Calculated properties

At the optB88-vdW level, orthorhombic AlTiAs in Fdd2 shows a V/N of 16.1 Å³/atom.